{"formula": "Al3InGa2Te6", "sg": "Cm", "xc": "AM05", "remark": "doubtful: it includes the strain energy of another functional's geometry", "energy of mixing ΔE_mix (reference states: In2GaTe3 and Al2GaTe3, both in space group C2/m) [meV atom⁻¹]": 1.282}